First-principles data

Sc₃GeTe (#129) by r2SCAN → formation enthalpy -0.99 eV atom⁻¹
Zr3Al2O (P4132) by r2SCAN → volume per atom 16.7 Å3/atom
Ni₅AlTe₂ (#139) by PBEsol → volume per atom 15.2 Å3/atom
Ti₂NbRh₂Au₂ (#139) by r2SCAN → density ρ 11.70 g cm⁻³, energy above the convex hull of competing phases 83 meV per atom, atomisation energy per atom 5.30 eV atom⁻¹, Fermi-level density of states 0.77 per eV per atom
Mn₂Cr(BO₃)₃ (#15) by HSE06 → volume per atom 8.9 Å3/atom
Cu₈Mo₃SO₁₉F (#6) by HSE06 → net magnetic moment μ 0.22 μB/atom
Al₃₅O₃N₃₃ (#156) by r2SCAN → density ρ 3.23 g cm⁻³, energy above the convex hull of competing phases 21 meV per atom, atomisation energy per atom 5.84 eV atom⁻¹
Cr2AlC MAX phase (P63/mmc), (10-11) surface, no spin by PBEsol → surface energy per unit area 2.52 J/m^2
ordered Ge₀.₅Si₀.₅O₂ (#5) by r2SCAN → volume per atom 13.0 Å3/atom
NaLiTlMgSbSe4 (P63mc) by r2SCAN → donor level depth E_C − E_D (hydrogenic model) 0.6 meV, orbit radius of a donor electron in the hydrogenic model 150.7 Å, effective static dielectric constant seen by a point charge 94.6
In₂ThI₆ (#14) by r²SCAN+rVV10 → volume per atom 42.6 Å3/atom
Cd₃TeSeS (#186) by HSE06 → calculated minimum direct energy gap 0.92 eV, calculated E_g (with SOC) 0.62 eV
Ba₉Nb₁₀O₃₀ (#2) by r2SCAN → bulk modulus B 188 GPa
Sc₁₈Co₈Ga₄GeSi (#123) by r2SCAN → shear modulus 52 GPa, Young's modulus E 129 GPa
LaMoS₃ (#148) by r2SCAN → net magnetic moment μ 0.00 μB/atom
Ba2Ga (Pnma), (210) surface by r²SCAN+rVV10 → E_vac − E_F 2.50 eV